DD-r2SCANH with spin-orbit coupling run on vanadyl arsenate (VO(AsO4)) in P4/n finished: DD-r²SCANH direct–fundamental gap difference Eg,dir − Eg = 0.21 eV
HSE06 run on potassium hexachloroplumbate (K2PbCl6) in Fm-3m finished: theoretical smallest direct band-gap energy Eg,dir = 2.22 eV